Simulation summary

| Crystal | Method | Remark | Result |
|---|---|---|---|
| one Sc atom on free-standing monolayer 1H-TaS2 with two S vacancies, one in each face and as close as they can be | r2SCAN+rVV10 on rev-vdW-DF2 geometries | not checked against measurements; noisy, as this method makes the sheet falsely magnetic | ΔE‡ for passage through the sheet, relative to the landing site 2.87 eV |
| one Bi atom on free-standing monolayer 1H-NbS2 with one S vacancy in the upper face | RPBE on rev-vdW-DF2 geometries | not checked against measurements; from below, a trap on the path costs more to leave | energy barrier for penetration through the sheet from above, measured from the landing site 4.54 eV; ΔE‡ for upward passage through the sheet, relative to the landing site on the lower face 3.80 eV |
| Sr/1H-MoS2 free-standing monolayer with one S2 double vacancy, both S atoms of a column removed (one Sr atom) | r2SCAN+rVV10 | not checked against measurements | ΔE‡ for passage through the sheet, relative to the landing site 6.99 eV |
| Pb (single atom) / free-standing pristine 1L InSe | rev-vdW-DF2 on r2SCAN+rVV10 geometries | not checked against measurements | ΔE‡ for passage through the sheet, relative to the landing site 1.83 eV |
| Sc single atom on free-standing graphene with a V_C defect whose 3 nearest-neighbour atoms are substituted by N | RPBE on r2SCAN+rVV10 geometries | not checked against measurements; the saddle is unconfirmed; an electronic state is unsure; leaving the opening costs more | ΔE‡ for passage through the sheet, relative to the landing site 2.12 eV |
| individual Sn atom on free-standing graphene with a pore-6 defect (six atoms of one ring removed) and 6 N substitutionals on the rim sites | r2SCAN+rVV10 | not checked against measurements; the atom falls into the opening, which then holds it; leaving the opening costs more | ΔE‡ for passage through the sheet, relative to the landing site 0.00 eV |
| isolated Ti atom on suspended defect-free single-layer h-BN, strained 4% biaxially in tension | RPBE on r2SCAN+rVV10 geometries | not checked against measurements; assumes that the spin changes freely | ΔE‡ for passage through the sheet, relative to the landing site 3.22 eV |
| Ca adatom on a free-standing 1H-TaS2 monolayer containing a single top-layer S vacancy | rev-vdW-DF2 | not checked against measurements | energy barrier for penetration through the sheet from above, measured from the landing site 4.27 eV; ΔE‡ for upward passage through the sheet, relative to the landing site on the lower face 4.27 eV |
| one Au atom on substrate-free monolayer 1H-WSe2 with a W-centred vacancy including three of its first-shell Se atoms (cut from the top face) | r2SCAN+rVV10 | not checked against measurements; leaving the opening costs more | energy barrier for penetration through the sheet from above, measured from the landing site 0.23 eV; ΔE‡ for upward passage through the sheet, relative to the landing site on the lower face 0.10 eV; out-of-plane migration barrier through the layer, starting at the deepest site 0.30 eV |
| single Ti atom on S-deficient freestanding monolayer GaS, one S atom removed from the top surface | HSE06+rVV10 on r2SCAN+rVV10 geometries | not checked against measurements; a trap on the path costs more to leave; from below, a trap on the path costs more to leave; leaving the opening costs more | energy barrier for penetration through the sheet from above, measured from the landing site 1.31 eV; ΔE‡ for upward passage through the sheet, relative to the landing site on the lower face 0.38 eV |
| K single atom on suspended monolayer h-BN containing a four-atom vacancy cluster (N + 3 nearest neighbours) | HSE06+rVV10 on r2SCAN+rVV10 geometries | not checked against measurements; leaving the opening costs more | ΔE‡ for passage through the sheet, relative to the landing site 0.43 eV |
| single Mg adatom on a free-standing pristine 1H-MoSe2 monolayer | HSE06+rVV10 on r2SCAN+rVV10 geometries | not checked against measurements; the saddle is unconfirmed; assumes that the spin changes freely | ΔE‡ for passage through the sheet, relative to the landing site 2.90 eV |
| one W atom on free-standing monolayer 1H-MoSe2 with one Mo vacancy | r2SCAN+rVV10 | not checked against measurements; the atom falls into the opening, which then holds it; a hop in from further out wasn't calculated; leaving the opening costs more | ΔE‡ for passage through the sheet, relative to the landing site 0.00 eV |
| Fe adatom on free-standing bicrystalline graphene with a pentagon-heptagon tilt boundary, θ = 21.8° | r2SCAN+rVV10 | not checked against measurements | ΔE‡ for passage through the sheet, relative to the landing site 4.12 eV |
| one K atom on free-standing graphene with a four-atom vacancy (one C plus its three nearest neighbours removed) whose 6 rim atoms each carry one H | RPBE on r2SCAN+rVV10 geometries | not checked against measurements | ΔE‡ for passage through the sheet, relative to the landing site 1.45 eV |
| Pb/1H-MoS2 free-standing monolayer with two adjacent top-face S monovacancies (one Pb atom) | r2SCAN+rVV10 | not checked against measurements; assumes that the spin changes freely | energy barrier for penetration through the sheet from above, measured from the landing site 6.33 eV; ΔE‡ for upward passage through the sheet, relative to the landing site on the lower face 4.84 eV |
| one Pb atom on free-standing pristine monolayer 1T-ZrS2 | HSE06+rVV10 on r2SCAN+rVV10 geometries | not checked against measurements; may not be converged; assumes that the spin changes freely | ΔE‡ for passage through the sheet, relative to the landing site 4.40 eV |
| individual Ag atom on a free-standing 1H-MoS2 monolayer in which O occupies one S site of the upper S plane | RPBE on r2SCAN+rVV10 geometries | not checked against measurements | energy barrier for penetration through the sheet from above, measured from the landing site 6.71 eV; ΔE‡ for upward passage through the sheet, relative to the landing site on the lower face 6.73 eV |
| single Ta atom on S-deficient freestanding monolayer GaS, one S atom removed from the top surface | rev-vdW-DF2 on r2SCAN+rVV10 geometries | not checked against measurements; the top is a crossing of two electronic states; a trap on the path costs more to leave; from below, a trap on the path costs more to leave; assumes that the spin changes freely | energy barrier for penetration through the sheet from above, measured from the landing site 2.46 eV |
| one Pt atom on free-standing monolayer 1T-HfS2 with two S vacancies, one in each face and as close as they can be | HSE06+rVV10 on r2SCAN+rVV10 geometries | not checked against measurements; leaving the opening costs more | ΔE‡ for passage through the sheet, relative to the landing site 1.45 eV |
| individual Ir atom on a free-standing 1H-MoTe2 monolayer in which O occupies one Te site of the upper Te plane | rev-vdW-DF2 on r2SCAN+rVV10 geometries | not checked against measurements; may not be converged; a trap on the path costs more to leave; from below, a trap on the path costs more to leave | energy barrier for penetration through the sheet from above, measured from the landing site 0.37 eV; ΔE‡ for upward passage through the sheet, relative to the landing site on the lower face 0.15 eV |
| one Zn atom on substrate-free monolayer 1H-MoSe2 with a Mo-centred vacancy including three of its first-shell Se atoms (cut from the top face) | RPBE on r2SCAN+rVV10 geometries | not checked against measurements; leaving the opening costs more | energy barrier for penetration through the sheet from above, measured from the landing site 0.18 eV; ΔE‡ for upward passage through the sheet, relative to the landing site on the lower face 0.05 eV |
| one Al atom on free-standing monolayer 1H-WS2 with O in place of one S of the upper face | RPBE on r2SCAN+rVV10 geometries | not checked against measurements | energy barrier for penetration through the sheet from above, measured from the landing site 4.77 eV; ΔE‡ for upward passage through the sheet, relative to the landing site on the lower face 4.32 eV |
| lone silver atom on a free-standing one-layer 1T-SnS2 membrane with two S vacancies, one in each face and as near each other as possible | RPBE on r2SCAN+rVV10 geometries | not checked against measurements | ΔE‡ for passage through the sheet, relative to the landing site 0.65 eV; out-of-plane migration barrier through the layer, starting at the deepest site 0.72 eV |
| lone Ta atom on free-standing trigonal-prismatic (1H) monolayer MoS2 with two O replacing the stacked S pair of one column | HSE06+rVV10 on r2SCAN+rVV10 geometries | not checked against measurements | ΔE‡ for passage through the sheet, relative to the landing site 1.38 eV |
| W/1H-WS2 free-standing monolayer with one S2 double vacancy, both S atoms of a column removed (one W atom) | HSE06+rVV10 on r2SCAN+rVV10 geometries | not checked against measurements | ΔE‡ for passage through the sheet, relative to the landing site 3.19 eV |
| single Cr adatom on a free-standing pristine 1H-NbS2 monolayer | r2SCAN+rVV10 on rev-vdW-DF2 geometries | not checked against measurements; assumes that the spin changes freely; noisy, as this method makes the sheet falsely magnetic | ΔE‡ for passage through the sheet, relative to the landing site 3.55 eV |
| Ni single atom on suspended monolayer h-BN containing a four-atom vacancy cluster (N + 3 nearest neighbours) | rev-vdW-DF2 on r2SCAN+rVV10 geometries | not checked against measurements; leaving the opening costs more | ΔE‡ for passage through the sheet, relative to the landing site 0.04 eV |
| one Rh atom on substrate-free monolayer 1H-MoSe2 with a Mo-centred vacancy including three of its first-shell Se atoms (cut from the top face) | r2SCAN+rVV10 | not checked against measurements; leaving the opening costs more | energy barrier for penetration through the sheet from above, measured from the landing site 0.77 eV; ΔE‡ for upward passage through the sheet, relative to the landing site on the lower face 0.77 eV |
| one Ga atom on free-standing monolayer 1T-HfS2 with two S vacancies, one in each face and as close as they can be | RPBE on r2SCAN+rVV10 geometries | not checked against measurements; may not be converged; assumes that the spin changes freely | ΔE‡ for passage through the sheet, relative to the landing site 0.84 eV |
| isolated Sb atom on unsupported graphene with a divacancy whose rim has 4 C sites occupied by O | HSE06+rVV10 on r2SCAN+rVV10 geometries | not checked against measurements; assumes that the spin changes freely | ΔE‡ for passage through the sheet, relative to the landing site 1.72 eV |
| one Pd atom on free-standing monolayer 1H-MoS2 with a 21.8° tilt boundary of pentagons and heptagons, with Mo-Mo bonds | rev-vdW-DF2 on r2SCAN+rVV10 geometries | not checked against measurements | ΔE‡ for passage through the sheet, relative to the landing site 2.09 eV |